Simulation summary

We ran DFT (r2SCAN) on a periodically ordered alloy containing 1 Al_Ga per 4 Ga lattice sites in gallium nitride in P6<sub>3</sub>mc, No. 186 (wurtzite, charge-neutral Ga<sub>3</sub>AlN<sub>4</sub> supercell, space group P3m1, Al occupying entire (0001) planes, uniaxial tension along [0001], other stress components relaxed) and found that its [2-1-10] lateral strain at a longitudinal tensile strain of 14% is -1.3 %, its [2-1-10] lateral strain at a longitudinal tensile strain of 14.5% is -1.2 %, its [2-1-10] lateral strain at a longitudinal tensile strain of 15% is -1.2 %, its [2-1-10] lateral strain at a longitudinal tensile strain of 15.6% is -1.2 %, its [2-1-10] lateral strain at a longitudinal tensile strain of 16.2% is -1.1 % and its [2-1-10] lateral strain at a longitudinal tensile strain of 17.5% is -0.9 %. We ran DFT (LDA) on wurtzite Al0.75Sc0.25N with Hf on 6.25% of the cation sites and compensating vacancies on 2.08% of the cation sites ((0001) film at -3% biaxial strain, one quasi-random Al32Sc12Hf3N48 cell, single domain) (remark: not checked against measurements) and found that its e33 piezoelectric coefficient is 2.13 C/m2, its e31 piezoelectric coefficient is -0.81 C/m2, its e15 piezoelectric coefficient is -0.47 C/m2 and its e31,f piezoelectric coefficient of a substrate-clamped film is -2.00 C/m2. We ran PBE0-D3(BJ)//ωB97X-D3(BJ) on the gas-phase dissociative ionization e⁻ + Rh(thd)(CO) → Rh(thd)⁺ + CO + 2 e⁻ (thd: 2,2,6,6-tetramethyl-3,5-heptanedionato) (remark: not checked against measurements) and found that its minimum energy thermochemically required for the reaction at 0 K is 9.03 eV. When the etch step (*N)2(*NH)Si(NH2) + HI(g) → (*N)2(*NH)SiI + NH3(g) (HI replacing NH2) on β-Si<sub>3</sub>N<sub>4</sub>(0001) terminated with 6.0 NH<sub>2</sub>/nm² and 6.0 NH/nm² (cell area 1.50 nm²) is calculated with ωB97M-V//r2SCAN+rVV10 with a CCSD(T) cluster correction (remark: r2SCAN+rVV10 missed its lab check on barriers; a higher saddle may lie on the way; the saddle covers only a later part of the step; the saddle may be that of another motion), the E<sub>a</sub> from the initial state of the path is 2.02 eV and the energy of the TS referenced to the separated reactants is 0.95 eV. We ran DFT (r2SCAN) on the hydrogen-carbon pair (H<sub>i</sub>–C<sub>Al</sub>) in α-alumina (charge 0, C3 symmetry, local vibrational mode: the 3rd highest of 4) and found that its mode kinetic energy fraction on the defect C is 0.55, its mode kinetic energy fraction on O at 1.44 Å from the defect's C is 0.13, its KE(O)/KE(mode) for O at 1.45 Å from defect C (higher ratio of 2 such atoms) is 0.12, its fraction of the mode's kinetic energy on an O atom 1.45 Å from the defect's C (smaller fraction of 2 such atoms) is 0.12, its mode kinetic energy fraction on the defect H is 0.04 and its polar angle θ of the displacement relative to c (defect C) is 2 °. We ran PBEsol (partly with r2SCAN force constants) + T-matrix and Boltzmann transport on an arsenic atom occupying a phosphorus lattice site (AsP) in indium phosphide (1 × 10²⁰ neutral defects per cubic centimeter) (remark: the same calculation in r2SCAN missed its lab check) and found that its mean phonon scattering rate at 0.5 THz due solely to defect-induced IFC changes is 0.00091 ns⁻¹, its mean phonon scattering rate at 1 THz due solely to defect-induced IFC changes is 0.029 ns⁻¹, its mean phonon scattering rate at 1.5 THz due solely to defect-induced IFC changes is 1.0 ns⁻¹, its mean phonon scattering rate at 2 THz due solely to defect-induced IFC changes is 7.1 ns⁻¹ and its mean phonon scattering rate at 3 THz due solely to defect-induced IFC changes is 0.20 ns⁻¹. We ran hybrid DFT (HSE06) on the vacancy-hafnium pair (VGa–HfIn) in IGZO in P2/m, No. 10 (Ga and Zn ordered in rows, charge -1, spin 1/2, on the In site with 6 O at a mean 2.19 Å, about C1 symmetry, nucleus: O with 2 Ga at 1.90 to 1.91 Å and 1 Zn at 1.99 Å, 2.61 Å from the atom with the most spin) and found that its p-projected spin magnetization within the atom's PAW sphere is 0.027 electrons. We ran PBE0-D3(BJ)//ωB97X-D3(BJ) on the gas-phase dissociative ionization e⁻ + SiMeCl → SiCl + CH3⁺ + 2 e⁻ (remark: not checked against measurements) and found that its minimum energy thermochemically required for the reaction at 0 K is 13.03 eV.